Computed values

Q: What does r2SCAN give for Sn$_{3}$Mn$_{4}$ (102) (Pnma, no. 62)?
A: The surface energy per unit area is 1.03 J/m2.

Task: estimate the r2SCAN result for the (101) surface of Ca3TeO6 (P21/c).
Answer: surface energy per unit area 1.25 J/m2

Task: estimate the r2SCAN result for PbZr$_{2}$ (21$\bar{3}$0) (P6$_{3}$/mmc, no. 194).
Answer: surface energy per unit area 1.31 J/m2

Task: estimate the r2SCAN result for the (130) surface of W2Al3Si (C2221).
Answer: surface energy per unit area 2.10 J/m2